According to RPBE, rocksalt PbTe (Fm-3m, #225) has a longitudinal speed of sound in a polycrystal of 2.899 km/s, a transverse speed of sound in a polycrystal of 1.711 km/s and an elastic Debye temperature of 170.1 K. In the lab, it shows a longitudinal speed of sound of 2807 m/s, a transverse speed of sound of 1610 m/s, or 1.61 km/s (300 K, ultrasonic pulse-echo) and a Debye temperature of 130 K (calorimetric).
According to r2SCAN meta-GGA, ordered W0.5Mo0.5Al5 (P312, #149) (at 16 gigapascals) has a density of states within about 0.4 eV of the Fermi level of 0.159 states/eV per atom.
At the r2SCAN+rVV10 level, Fe2Pt3 (R-3m, #166) (↑↓↑↓ spin stacking of (11-20) planes) shows a density of states within about 0.4 eV of the Fermi level of 0.887 states/eV per atom and a largest spin moment on one atom of 2.823 μB.
According to DFT (PBE), alpha-Ga2O3 has a calculated band gap of 2.76 eV. In the lab, it shows a band gap of 5.1 eV (α, corundum).
According to DFT (PBEsol), a sheet of Ge2P2Te (-1.2% biaxial strain in its plane) has a work function of 4.95 eV.
At the GW (G0W0 from PBE) level, HfZrTi2O8 (Pmm2, #25) shows a calculated smallest direct gap of 3.936 eV.
According to PBE0, Ba2SrTi3O9 (Pmm2, #25) (uniaxially strained by +2% along [010]) has a calculated smallest direct gap of 4.443 eV.
At the PET-OMat-S (machine-learned potential) level, Ta5MoC6 (C2/m, #12) shows a lowest optical phonon at the zone centre (negative if imaginary) of -97.20 cm⁻¹.
According to PET-OMat-S (machine-learned potential), InSc2N3 (P-3m1, #164) has a volume of 12.0 Å³/atom.
At the LAK level, AuReO4 (I41/a) (on the lattice of AgReO4) shows a calculated smallest direct gap of 1.184 eV.
At the TPSS level, ordered Sn0.125Si0.875C (Pm, #6) shows a mean electron effective mass of 0.34 m_e.
At the PET-OMAD-S (machine-learned potential) level, InP (P63/mmc) shows a formation energy of 0.04 eV/atom. As measured, InP (F-43m) has a formation enthalpy of -88.7 kJ/mol (298 K).
At the EAM (force field) level, Cu (Fm-3m) (-1.5% biaxial strain in the (110) plane) shows an energy relative to the unstrained cell of 4.357 meV/atom and a mean in-plane stress, positive in tension of -3.918 GPa.
At the SevenNet-l3i5+D3(BJ) (machine-learned potential) level, Al2AsPO8 (P222, #16) shows a formation energy of -1.99 eV/atom.
According to GLLB-SC, hexagonal ZnSe (+1.5% (0001) biaxial strain) has a hole mass (harmonic mean over directions) of 0.284 m_e. Experimentally, unstrained ZnSe (F-43m) has a hole mass of 0.6 m_e (density-of-states).
According to PBE+D3(BJ)+U, 6H-ZnS (P63mc) (-4.5% biaxial strain in the (0001) plane, other dimensions held) has a hole mass (harmonic mean over directions) of 0.478 m_e. In the lab, unstrained ZnS (phase not stated) shows a hole mass of 0.57 m_e (weighted average).